Calculated properties

Within HSE06+D3, CH7N7O4 in Pc (at 1.5 GPa) is found to have a calculated band gap of 3.51 eV. Within PBEsol, Ni<sub>5</sub>Fe in C2/m, no. 12 is found to have a lattice constant a of 10.71 Å, a lattice constant b of 2.459 Å, a lattice constant c of 4.924 Å, a density of 9.191 g/cm³, a mean distance to the nearest neighbour of 2.447 Å and a β of the conventional cell of 103.3 °.